First-principles data

At the LAK on r2SCAN geometries level, an O atom (bonded to 1 In and 2 Ga; 3.72 Å from the defect) at interstitial H (charge -1; as a hydroxyl; nearest metals Zn at 2.5 Å, In at 2.5 Å, In at 2.6 Å, Zn at 2.6 Å and In at 3.6 Å) in low-density amorphous InGaZnO4 (5.24 g/cm³) (remark: such values missed their lab check; a learned potential made the glass; metals trap two of the electrons, and in HSE06 such forms are almost never as stable as charge +1; includes a lasting rearrangement of the glass) shows a ¹⁷O QCC (C_Q) of -5.04 MHz.
According to transition-state theory on r2SCAN+rVV10, the reaction Ru(CO)3(tmm·H)* + H2 → Ru(CO)2(tmm·H)(H2)* + CO on amorphous SiO2 with 4.1 OH per nm², carrying the product of O-H* + Ru(tmm)(CO)3 → O-Ru(CO)3(tmm·H)* (1.45 nm² cell, gas at 10 Pa) (remark: not checked against measurements; a lower path may exist; one patch of a glass that a learned potential made; the ligand could probably leave far faster unaided; the slab has a lower form; with estimated vibrations) has a log10(r_net / s⁻¹) per site at 150 °C, competing reactions neglected of -15.4, a log10(r_net / s⁻¹) per site at 250 °C, competing reactions neglected of -11.7, a log10(r_net / s⁻¹) per site at 350 °C, competing reactions neglected of -9.3 and a log10(r_net / s⁻¹) per site at 450 °C, competing reactions neglected of -7.5.